{"compound": "Pd3In", "space_group": "Pm-3m", "method": "DFT (r2SCAN)", "volume per atom [Å3/atom]": 16.0}
{"compound": "BeSiF₆", "space_group": "Imm2", "method": "DFT (r2SCAN)", "volume per atom [Å3/atom]": 11.3}